crystal, space group, case, method, remark, emission bandwidth at 300 K for hole capture by a center of charge 0 [eV]
4H-silicon carbide, P63mc, Ar at an interstitial site (Ar_{i}), DD-RSH-CAM, the carriers may be the host's own; a lower state may be missing; a charge may not be stable; this method missed its lab check on levels, 0.58